Computed values

Crystal; Symmetry; Theory; Remark; Heat of formation [eV/atom]
TaWIrRh₅; Amm2; r2SCAN; -; -0.48
Cs₂SrZn₂S₄; C2/m; PBEsol; -; -1.28
BaPdO3; P63/mmc; BEEF-vdW; -; -1.52
BaAs₃; P2₁/c; SevenNet-0 (machine-learned potential); -; -0.63
Ca₂YSe₃; P-3m1; r2SCAN; -; -2.22
MnNiGa; P6₃/mmc; r2SCAN-L; doubtful: it includes the strain energy of another functional's geometry; -0.30
TiMnSe4; C2/m; LDA; doubtful: it includes the strain energy of another functional's geometry; -0.70
CaCo2Ga2; I4/mmm; LDA; doubtful: it includes the strain energy of another functional's geometry; -0.30
MnFe₅Co₂; I4/mmm; optPBE-vdW; doubtful: it includes the strain energy of another functional's geometry; 0.04
SmIr₃B; Pm-3m; PET-OMat-S (machine-learned potential); -; -0.57
TiRuRhB; F-43m; WC; doubtful: it includes the strain energy of another functional's geometry; -0.36
YAuO₂; P6₃/mmc; MACE-MPA-0 (machine-learned potential); -; -2.36
Zr₄GaPbC₂; P-6m2; r2SCAN; -; -0.86
Ti₂Ta₃V₃; Immm; r2SCAN; -; 0.05
C₇H₄BrNO; P2₁; LDA; doubtful: it includes the strain energy of another functional's geometry; -0.03
ordered CuIn₀.₅Ga₀.₅SeTe; C2; SevenNet-l3i5 (machine-learned potential); -; -0.36